When Ge5Ni3Pr2 [Ibam] is calculated with PBEsol, the volume is 16.9 Å³ per atom. When a (0001)-oriented surface of IrRu5 [P-62m] is calculated with the study of adsorption in BEEF-vdW (on RPBE's structures), the spread of the adsorption energy of H over BEEF-vdW's ensemble is 0.10 eV, the spread of the adsorption energy of S over BEEF-vdW's ensemble is 0.23 eV and the spread of the adsorption energy of H less that of S over BEEF-vdW's ensemble is 0.16 eV. When a (001)-oriented surface of As2KOTi2 [P4/mmm] is calculated with r²SCAN, the surface energy is 0.34 J/m². When the point defect Va_Cd⁰ in chalcopyrite cadmium silicon arsenide is calculated with r2SCAN+rVV10, the change of the net moment by a vacancy is 0.00 μB. We ran r²SCAN on a (114)-oriented surface of CGa16Ge7S8 [I-4] and found that its surface energy is 0.73 J/m². We ran LDA on CaY5 [Cm] and found that its bulk modulus is 39 GPa. When Mn23B6 [Fm-3m] is calculated with r²SCAN, the bulk modulus is 104 GPa. When CaNbO3 [Pnma] is calculated with r²SCAN, the density is 4.92 g/cm³, the energy above competing phases is 61 meV/atom, the cohesive energy is 6.45 eV/atom and the states at Fermi level is 0.33 per eV per atom. We ran HSEsol on Cu4Hg8Ga3RhS16 [C2] and found that its formation energy is -0.42 eV per atom. When the (10-10) surface of Zr5CSb3 [P63/mcm] is calculated with RPA, on RPBE's structures, the adsorption energy of CO in the RPA is -1.59 eV. We ran HSE06 on paraelectric lithium niobate [R-3c] and found that its calculated least direct gap is 4.06 eV. Measurements on LiNbO3 (R3c) find a smallest direct gap of 3.9 eV (single crystal, 298 K, direct transition). When F40In8Mg7Ni [P-1] is calculated with r²SCAN, the formation energy is -3.14 eV per atom. When Al3GaN4 [Pm] is calculated with HSE06, the volume is 10.6 Å³ per atom. When O16RuTi7 [Immm] is calculated with r2SCANh, the volume is 10.3 Å³ per atom. When the point defect S_i in C3Ca4N2Ni3 [C2/m] is calculated with r²SCAN, the volume that one added S atom takes up is 101.7 Å³ and the change of the cell's net moment with one S atom added is 3.29 μB. When AuLaTl2 [I4/mmm] is calculated with r2SCAN+rVV10, the formation energy is -0.55 eV per atom. When a (100)-oriented surface of Ba3O13V4 [C2/c] is calculated with r²SCAN, the semilocal electron affinity is 2.50 eV and the semilocal ionisation energy is 5.88 eV. When Ag2Cd3 [C2/m] is calculated with r²SCAN, the formation energy is -0.04 eV per atom. When Ca2Si2AsP3 [C2] is calculated with HSE06, the calculated least direct gap is 2.25 eV, the calculated band gap with spin-orbit coupling is 1.95 eV, the density is 2.84 g/cm³ and the energy above competing phases is 44 meV/atom. When B3HfMn [Cmcm] is calculated with r²SCAN, the net magnetic moment is 0.00 μB per atom. We ran PBEsol against the same mixture relaxed again on CaGe2O7Zr [C2] (compare: mixture) and found that its energy in PBEsol above the mixture of its competing phases is 29 meV per atom. We ran the study of adsorption in HSE06+D4 (starting from r2SCAN+rVV10's structures) on a (10-14)-oriented surface of SSb4Te2 [R-3m] and found that its adsorption energy of CO by HSE06+D4 is -0.15 eV. When Pd23RhSb12Te12 [R3] is calculated with r²SCAN, the density is 9.05 g/cm³, the energy above competing phases is 17 meV/atom, the cohesive energy is 3.68 eV/atom and the states at Fermi level is 0.49 per eV per atom. We ran r²SCAN on the (014) surface of Ti4GeSi3 [P21/m] and found that its work function is 4.41 eV.